We ran a learned potential, on slabs that it relaxed and DFT didn't on Ti5Co3 (P4/mmm) and found that its ⟨γ⟩_Wulff (MLIP-relaxed slabs, not DFT-relaxed) is 2.36 J m-2, its surface area share of the dominant form in the equilibrium morphology (slabs relaxed by ML potential, not DFT) is 42 %, its flatness of the equilibrium crystal shape from slabs relaxed with a machine-learning potential rather than DFT is 1.011, its equilibrium crystal shape (ECS) elongation from MLFF-relaxed slabs without DFT relaxation is 1 and its Wulff shape sphericity (MLIP-relaxed slabs, no DFT relaxation) is 0.95.

When Na$_{2}$MoO$_{4}$ (#70) is calculated with HSE06, the theoretical min. direct gap is 5.86 eV, the theoretical SOC-corrected band gap is 5.83 eV, the crystal density is 3.18 g/cm^3 and the E$_{compound}$ − E$_{competing}$ phases is 19 meV per atom. Experimentally, Na2MoO4 (Fd-3m) has an optical gap of 4.57 eV (absorption edge from [F(R)hv]^2 plot, UV-Vis diffuse reflectance). Experimentally, Na2MoO4 (cubic, H1_1 type, Fd-3m) has a density of 3.6 g/cm³.

We ran HSE06 on Cs$_{2}$ZnSnTe$_{4}$ (#121) and found that its magnetization M is 0.0 Bohr magnetons per atom.

When FeCo$_{3}$B$_{4}$ (#6) is calculated with r2SCAN, the crystal density is 7.46 g/cm^3, the E$_{compound}$ − E$_{competing}$ phases is 26 meV per atom, the cohesive energy (E$_{coh}$) is 5.68 eV per atom and the density of states at the Fermi level is 0.28 per eV per atom.

We ran r2SCAN on Sc2Hf3N4 (C2/m) and found that its crystal density is 9.80 g/cm^3, its E$_{compound}$ − E$_{competing}$ phases is 71 meV per atom, its cohesive energy (E$_{coh}$) is 6.97 eV per atom and its density of states at the Fermi level is 0.31 per eV per atom.

We ran r2SCAN on DyCd (#221) (remark: 4f moments left out) and found that its magnetization M is 0.0 Bohr magnetons per atom.

We ran r2SCAN on a (100)-oriented La$_{2}$WO$_{4}$(TeO$_{3}$)$_{2}$ surface (#15) (remark: on (100), next to La and O) and found that its r2SCAN activation energy for dissociation of adsorbed H$_{2}$ is 1.07 eV, its kinetic barrier to dissociative adsorption of H$_{2}$ gas with the r2SCAN meta-GGA is 0.974 eV and its energy of the H$_{2}$ dissociation transition state with the r2SCAN functional is 0.97 eV.

We ran RPBE on a (010)-oriented La$_{3}$Co$_{2}$TlSn$_{6}$ surface (#65) (remark: on the LaTl side of (010), next to La) and found that its E$_{ads}$(dissociated CO$_{2}$, adjacent fragments, RPBE) is -1.03 eV.